Calculated properties

compound; symmetry; case; experiment; theory; remark; result
monoclinic BeLuRbF6; P21/m; at a temperature of 600 K; -; r2SCAN; -; "lattice thermal conductivity (a) 1.2 W/(m K); lattice thermal conductivity (b) 1.6 W/(m K); lattice thermal conductivity (c) 1.2 W/(m K)"
orthorhombic BeHgTe2; Pmc21; -; -; r2SCAN and r2SCAN+rVV10; signs depend on the cell's orientation; "electrons' part of the Pockels coefficient (r33) -5.11 pm/V; electrons' part of the Pockels coefficient (r23) 2.59 pm/V; electrons' part of the Pockels coefficient (r51) 1.91 pm/V; electrons' part of the Pockels coefficient (r42) 2.62 pm/V; electrons' part of the Pockels coefficient (r13) 2.03 pm/V"
triclinic Na2B2O4(OH)4·6H2O; P-1; n-type carriers; -; HSE06+SOC; -; "highest power factor over relaxation time (300 K) 6.8 ×10¹⁰ W/(m K² s); highest power factor over relaxation time (600 K) 16 ×10¹⁰ W/(m K² s); highest power factor over relaxation time (900 K) 23 ×10¹⁰ W/(m K² s)"
rhombohedral ordered Hg0.5Cd0.5S; R3m; -; -; r2SCAN+rVV10 and r2SCAN; -; "largest longitudinal e 0.63 C/m²; largest longitudinal d 14.2 pC/N; largest shear d 25.2 pC/N; size of hydrostatic d 0.2 pC/N; largest longitudinal g 96.9 mV m/N; largest thickness coupling k2 3.1 %"
orthorhombic Zn6YCa5; Cmmm; -; -; r2SCAN; -; "plasma energy (a) 5.0 eV; plasma energy (b) 4.8 eV; plasma energy (c) 4.4 eV"
orthorhombic thorium diarsenide (ThAs2); Pnma; n-type carriers; -; r2SCAN+SOC; The undoped crystal's own electrons and holes change the coefficient by 10 μV/K or more up to 10²⁰ per cm³ at 300 K, up to 10²⁰ at 600 K and up to 10²⁰ at 900 K, and the second set's often at heavier doping and lower temperature too. Those values, of which some even have their sign reversed, hang on the overlap, and on giving electrons and holes the same relaxation time. r2SCAN can close a real gap. HSE06 gives these bands no gap; "Seebeck coefficient at 300 K (doping 1e+18 per cm³) 19 μV/K; Seebeck coefficient at 300 K (doping 1e+19 per cm³) 16 μV/K; Seebeck coefficient at 300 K (doping 1e+20 per cm³) -15 μV/K; Seebeck coefficient at 300 K (doping 1e+21 per cm³) -29 μV/K"
trigonal Mo2WSe2S4; P3m1; -; -; HSE06+SOC; -; "undoped Seebeck coefficient (600 K) -277 μV/K; undoped Seebeck coefficient (900 K) -193 μV/K"
SrFe2OS2; Pmmn; at 300 K; -; r2SCAN; -; "lattice thermal conductivity within one 100 nm grain (a) 3.8 W/(m K); lattice thermal conductivity within one 100 nm grain (b) 2.5 W/(m K); lattice thermal conductivity within one 100 nm grain (c) 2.4 W/(m K)"
triclinic C10H16Ag2I4N4; P-1; positive charge carriers (holes); -; HSE06+SOC; -; "Seebeck coefficient at 300 K (doping 1e+18 per cm³) 614 μV/K; Seebeck coefficient at 300 K (doping 1e+19 per cm³) 416 μV/K; Seebeck coefficient at 300 K (doping 1e+20 per cm³) 219 μV/K; Seebeck coefficient at 300 K (doping 1e+21 per cm³) 48 μV/K"
tetragonal C3A (Ca3Al2O6); I4/mmm; -; Ca3Al2O6 (cubic, Pa-3): refractive index 1.71 (at 589 nm, light microscopy); HSE06; -; "electronic permittivity 3.24; refractive index 1.80; birefringence 0.020; reflectance below the gap 0.082; electronic polarisability 12.9 Å³ per formula unit"
spinel Sc2ZnSe4; -; -; -; r2SCAN+SOC; The undoped crystal's own electrons and holes change the coefficient by 10 μV/K or more up to 10¹⁸ per cm³ at 600 K and up to 10¹⁹ at 900 K, and the second set's often at heavier doping and lower temperature too. Those values, of which some even have their sign reversed, hang on the gap, and on giving electrons and holes the same relaxation time. r2SCAN usually makes a gap too narrow. HSE06 gives these bands a gap of 0.85 eV; "undoped conductivity over relaxation time (300 K) 0.00076 ×10¹⁸ per Ω m s; undoped conductivity over relaxation time (600 K) 0.081 ×10¹⁸ per Ω m s; undoped conductivity over relaxation time (900 K) 0.49 ×10¹⁸ per Ω m s"
Li4Be3P3O12Cl sodalite; -; -; -; r2SCAN; -; "vibrational free energy (50 K) 99 meV/atom; vibrational free energy (100 K) 99 meV/atom; vibrational free energy (200 K) 94 meV/atom; vibrational free energy (298 K) 83 meV/atom; vibrational free energy (600 K) 21 meV/atom; vibrational free energy (1000 K) -111 meV/atom"
monoclinic ScPSe4; C2/m; at a temperature of 300 K; -; r2SCAN+rVV10; -; "lattice thermal conductivity within one 100 nm grain (a) 2.4 W/(m K); lattice thermal conductivity within one 100 nm grain (b) 1.3 W/(m K); lattice thermal conductivity within one 100 nm grain (c) 0.49 W/(m K)"
Zn5Se4S; R3m; -; -; r2SCAN; -; "rms displacement along one axis at 0 K (Zn) 0.048 Å; rms displacement along one axis at 0 K (Se) 0.042 Å; rms displacement along one axis at 0 K (S) 0.050 Å"
monoclinic KSb2; C2/m; at a temperature of 300 K; -; r2SCAN+rVV10; -; "median free path (heat carriers) 10 nm; median speed (heat carriers) 1.4 km/s; median lifetime (heat carriers) 6.6 ps"
Mn3Si2Te6; P-31c; at 600 K; -; r2SCAN+rVV10; -; "median free path (heat carriers) 12 nm; median speed (heat carriers) 1.9 km/s; median lifetime (heat carriers) 5.3 ps"